DFT results

Formula	Case	Functional	Remark	Zero-point energy (ZPE) contribution to the transition state energy, referenced to the isolated molecule and the empty glass [eV]	Zero-point contribution to the energy of reaction (referenced to the isolated molecule and pristine glass) [eV]
Al2SiO5 in the amorphous state	reaction Al-O + NH3 → Al-NH2 + H-O of one molecule with one Al-O bond, at a typical 1.8 Å bond making Al–O–Al angles of 123° and 127°, target Al bonded to 4 O, leaving O to 3 Al	r2SCAN+rVV10	a learned potential made the glass; other bonds change too; the attacked bond doesn't fully break	0.09	0.17